DFT results

Task: estimate the DFT (r2SCAN) result for CsCl-type RuSc.
Answer: F_vib including zero-point energy at 50 K 32 meV per atom, F_vib including zero-point energy at 100 K 29 meV per atom, F_vib including zero-point energy at 200 K 12 meV per atom, F_vib including zero-point energy at 298 K -15 meV per atom, F_vib including zero-point energy at 600 K -143 meV per atom and F_vib including zero-point energy at 1000 K -372 meV per atom

Q: What does DFT (r2SCAN) give for triclinic Li3BP2O8 [P-1]?
A: The F_vib including zero-point energy at 50 K is 101 meV per atom, the F_vib including zero-point energy at 100 K is 101 meV per atom, the F_vib including zero-point energy at 200 K is 95 meV per atom, the F_vib including zero-point energy at 298 K is 85 meV per atom, the F_vib including zero-point energy at 600 K is 22 meV per atom and the F_vib including zero-point energy at 1000 K is -110 meV per atom.

Q: What does DFT (r2SCAN) give for Ba2RhNbO6 [Fm-3m]?
A: The F_vib including zero-point energy at 50 K is 59 meV per atom, the F_vib including zero-point energy at 100 K is 58 meV per atom, the F_vib including zero-point energy at 200 K is 47 meV per atom, the F_vib including zero-point energy at 298 K is 29 meV per atom, the F_vib including zero-point energy at 600 K is -64 meV per atom and the F_vib including zero-point energy at 1000 K is -245 meV per atom.

Task: estimate the DFT (r2SCAN) result for Zn3GaRhO6 [R3m].
Answer: F_vib including zero-point energy at 50 K 67 meV per atom, F_vib including zero-point energy at 100 K 65 meV per atom, F_vib including zero-point energy at 200 K 56 meV per atom, F_vib including zero-point energy at 298 K 41 meV per atom, F_vib including zero-point energy at 600 K -44 meV per atom and F_vib including zero-point energy at 1000 K -212 meV per atom

Q: What does r²SCAN+rVV10 give for monoclinic SrSn2Cl6·5H2O [C2/c]?
A: The F_vib including zero-point energy at 50 K is 150 meV per atom, the F_vib including zero-point energy at 100 K is 147 meV per atom, the F_vib including zero-point energy at 200 K is 133 meV per atom, the F_vib including zero-point energy at 298 K is 112 meV per atom, the F_vib including zero-point energy at 600 K is 16 meV per atom and the F_vib including zero-point energy at 1000 K is -158 meV per atom.

Q: What does r²SCAN+rVV10 give for cubic BiLiFr2Br6 [Fm-3m]?
A: The F_vib including zero-point energy at 50 K is 13 meV per atom, the F_vib including zero-point energy at 100 K is 2 meV per atom, the F_vib including zero-point energy at 200 K is -35 meV per atom, the F_vib including zero-point energy at 298 K is -85 meV per atom, the F_vib including zero-point energy at 600 K is -280 meV per atom and the F_vib including zero-point energy at 1000 K is -599 meV per atom.

Task: estimate the r²SCAN+rVV10 result for tetragonal In3CuP2Te2 [P-4m2].
Answer: F_vib including zero-point energy at 50 K 29 meV per atom, F_vib including zero-point energy at 100 K 23 meV per atom, F_vib including zero-point energy at 200 K 0.0 meV per atom, F_vib including zero-point energy at 298 K -34 meV per atom, F_vib including zero-point energy at 600 K -181 meV per atom and F_vib including zero-point energy at 1000 K -436 meV per atom

Task: estimate the DFT (r2SCAN) result for rhombohedral SnTl3K3O8 [R-3m].
Answer: F_vib including zero-point energy at 50 K 48 meV per atom, F_vib including zero-point energy at 100 K 45 meV per atom, F_vib including zero-point energy at 200 K 30 meV per atom, F_vib including zero-point energy at 298 K 7 meV per atom, F_vib including zero-point energy at 600 K -103 meV per atom and F_vib including zero-point energy at 1000 K -307 meV per atom

Q: What does DFT (r2SCAN) give for monoclinic SrP3 [C2/m]?
A: The F_vib including zero-point energy at 50 K is 43 meV per atom, the F_vib including zero-point energy at 100 K is 40 meV per atom, the F_vib including zero-point energy at 200 K is 25 meV per atom, the F_vib including zero-point energy at 298 K is 0.0 meV per atom, the F_vib including zero-point energy at 600 K is -116 meV per atom and the F_vib including zero-point energy at 1000 K is -328 meV per atom.

Task: estimate the DFT (r2SCAN) result for hexagonal Y6Sr2BaO12 [P-6].
Answer: F_vib including zero-point energy at 50 K 52 meV per atom, F_vib including zero-point energy at 100 K 50 meV per atom, F_vib including zero-point energy at 200 K 39 meV per atom, F_vib including zero-point energy at 298 K 19 meV per atom, F_vib including zero-point energy at 600 K -81 meV per atom and F_vib including zero-point energy at 1000 K -272 meV per atom

Q: What does r²SCAN+U give for CaCr2O4 [Pmmn]?
A: The F_vib including zero-point energy at 50 K is 73 meV per atom, the F_vib including zero-point energy at 100 K is 72 meV per atom, the F_vib including zero-point energy at 200 K is 67 meV per atom, the F_vib including zero-point energy at 298 K is 55 meV per atom, the F_vib including zero-point energy at 600 K is -18 meV per atom and the F_vib including zero-point energy at 1000 K is -169 meV per atom.

Task: estimate the r²SCAN+rVV10 result for trigonal ZrMgCl6 [P-31c].
Answer: F_vib including zero-point energy at 50 K 34 meV per atom, F_vib including zero-point energy at 100 K 30 meV per atom, F_vib including zero-point energy at 200 K 11 meV per atom, F_vib including zero-point energy at 298 K -18 meV per atom, F_vib including zero-point energy at 600 K -151 meV per atom and F_vib including zero-point energy at 1000 K -385 meV per atom